an As vacancy near the interface of Al2O3 on As-terminated In0.5Ga0.5As(001), 1.1 Å into the In0.5Ga0.5As from interface 1, the upper As-terminated (001) face of In0.5Ga0.5As against Al2O3, at a site bonded to 1 Al + 1 Ga + 1 In / HISS (remark: one site in one model; one charge is only metastable; a charge may be bound only by the small cell; the same calculation in HSE06 missed its lab check) / E(0/-1) − EV, with EV of In0.5Ga0.5As 1.32 eV